Calculated properties

DFT (PBEsol) run on In2AlAs2Sb [Imm2], (010) surface, 4.3 Å film finished: ionization potential (IP) = 4.77 eV